Calculated properties

According to rev-vdW-DF2//r2SCAN+rVV10, Al(NMe2)3 adsorbed on α-cristobalite SiO2(101) with 4.9 single silanols per nm² (molecular adsorption, coverage 0.61 nm⁻²) (remark: the same calculation in r2SCAN+rVV10 missed its lab check; counts from the monomer, though the vapour can be largely dimers; at best metastable, as a reacted form is lower in r2SCAN+rVV10) has an adsorption energy (negative if bound) of -1.43 eV.